DFT results

Calculations on a Ga atom (bonded to 4 O; 2.66 Å from the defect) at interstitial H (charge -1; as a hydroxyl; nearest metals Zn at 2.4 Å, Ga at 2.4 Å, Ga at 2.5 Å, Ga at 2.7 Å and In at 2.9 Å) in amorphous In-Ga-Zn oxide (In:Ga:Zn = 3:2:1) with HSE06 on r²SCAN geometries (remark: such values missed their lab check; a learned potential made the glass; metals trap two of the electrons, and in HSE06 such forms are almost never as stable as charge +1; includes a lasting rearrangement of the glass) yield a C_Q(⁷¹Ga) of 20.5 MHz.
Calculations on a defect pair of a nitrogen-for-oxygen substitution and a nitrogen-for-oxygen substitution in alpha-quartz GeO₂ (No. 152) (in its lowest form at each charge) with DD-r²SCAN (remark: the pair may not be bound; not checked against measurements) yield a minimum principal component of the elastic dipole tensor, charge state -2, Fermi level at the valence band maximum (positive for expansion) of -1.4 eV, an intermediate principal component of the defect elastic dipole in charge state -2, Fermi energy at the valence-band maximum, positive for a defect that expands the host of 1.0 eV and a largest principal value of the elastic dipole tensor in charge state -2 with the Fermi level at the VBM (positive for lattice expansion) of 2.3 eV.